- Ce2PuN4 in Pbam: r2SCAN electron density of states mass 4.0 m_e, effective density of conduction states at 300 K 2e+20 per cm³, distance to the next conduction band of its spin 0.00 eV, distance to the conduction bottom of the other spin 0.13 eV, hole mass 2.4 m_e, hole density of states mass 5.3 m_e
- PbLa$_2$I$_2$ in P$\bar{3}$m1: r²SCAN+rVV10 electron density of states mass 1.1 m_e, effective density of conduction states at 300 K 2.9e+19 per cm³, distance to the next conduction band 1.26 eV, hole mass 1.6 m_e, hole density of states mass 3.0 m_e, effective density of valence states at 300 K 1.3e+20 per cm³
- Ca2ZnAs2 in Cmc21: r2SCAN electron density of states mass 0.54 m_e, effective density of conduction states at 300 K 9.9e+18 per cm³, distance to the next conduction band 0.52 eV, hole mass 0.52 m_e, hole density of states mass 0.64 m_e, effective density of valence states at 300 K 1.3e+19 per cm³
- Na2NbOF5 in Cm: r2SCAN electron density of states mass 23 m_e, effective density of conduction states at 300 K 2.8e+21 per cm³, distance to the next conduction band 0.94 eV, hole mass 11 m_e, hole density of states mass 15 m_e, effective density of valence states at 300 K 1.5e+21 per cm³